DFT results

Calculations on Ta$_2$Nb$_3$C$_2$N$_3$ in Amm2 (biaxially strained by -1% in the (001) plane) with r2SCAN meta-GGA yield a lattice constant a of 2.840 Å, a lattice constant b of 2.964 Å, a lattice constant c of 26.01 Å, a density of 10.72 g/cm³, a mean distance to the nearest neighbour of 2.221 Å and a shortest distance from N to its first shell of neighbours of 2.192 Å.

Calculations on YTe in P$\bar{6}$m2 (biaxially strained by +0.75% in the (0001) plane) with DFT (PBE) yield a lattice constant a of 4.133 Å, a lattice constant c of 4.020 Å, a density of 6.046 g/cm³, a mean distance to the nearest neighbour of 3.120 Å, a shortest distance from Y to its first shell of neighbours of 3.120 Å and a longest distance from Y to its first shell of neighbours of 3.120 Å.